Computed values

Calculations on SiIN(C(CH₃)(NCH(CH₃)₂))(CH(CH₃)₂)* → iPr-amd* + SiI* on the Co/Si-terminated CoSi(100) surface (iPr-amd: N,N'-diisopropylacetamidinate) with RPBE//rev-vdW-DF2 (remark: not checked against measurements) yield a reaction energy (each species adsorbed separately) of -0.64 eV.
Calculations on butylphosphonic acid adsorbed on amorphous TiO₂ film surface with an areal OH density of 4.1/nm² (surface cell area 1.46 nm²) with optB88-vdW//r2SCAN+rVV10 (remark: not checked against measurements; one patch of a glass that a learned potential made) yield a molecular adsorption energy (negative if bound) of -2.23 eV.
Calculations on an O atom (bonded to 4 Hf at 2.06 to 2.37 Å; 4.2 Å into the amorphous HfO2 from the interface) in a stack of amorphous HfO2 on amorphous Al2O3 with r2SCAN ΔSCF on HSE06 geometries (remark: atoms' shifts narrowly missed their lab check; one small model of the interface) yield a core-level O 1s binding-energy shift (relative to the mean line inside the amorphous HfO2) of 0.44 eV.
Calculations on Zr(NMe2)4 adsorbed on amorphous HfO2 with 6.7 OH per nm² (coverage 0.84 per nm², reacted: ZrC8H25N4 (with H from the surface, on Hf and O)) with rev-vdW-DF2//r2SCAN+rVV10 (remark: not checked against measurements; one small patch, and a learned potential made the glass; other products may be lower) yield a reactive adsorption energy from the gas (negative if exothermic) of -2.41 eV.
With DFT (r2SCAN), we obtain for wurtzite GaN with In on 50% of the cation sites (stress-free, one quasi-random Ga24In24N48 cell) (remark: not checked against measurements) a lattice constant a of 3.365 Å and a lattice constant c of 5.447 Å.
With RPBE-D3//r2SCAN+rVV10, we obtain for O₃ adsorbate on F-modified α-cristobalite SiO₂(101) (F: 4.9 nm⁻²) (intact molecule, surface coverage 0.61 nm^-2) (remark: not checked against measurements) an adsorption energy (negative if bound) of -0.15 eV.
Calculations on Gd-doped, O-deficient tetragonal ZrO₂ (P42/nmc) with Gd on 12.5% of cation sites and compensating vacancies on 3.12% of O sites (σ = 0, single SQS configuration, Zr₂₈Gd₄O₆₂) with r2SCAN+rVV10 (remark: this method missed its lab check; the cell is held, and may deform if free) yield a mean static permittivity (at fixed strain) of 36.3, a lowest principal static permittivity (at fixed strain) of 28.9, a middle principal static permittivity (at fixed strain) of 35.1 and a highest principal static permittivity (at fixed strain) of 44.8.
Calculations on Pt_Al in TiAl₃ (space group I4/mmm) (lowest-energy inequivalent site, rich limits bounded by the elemental phases or spontaneous vacancy formation, competing compounds not considered) with DFT (r2SCAN) (remark: not checked against measurements) yield a solution energy (Ti-rich, Pt from bulk Pt) of -1.42 eV and a solution energy (Al-rich, Pt from bulk Pt) of -0.84 eV.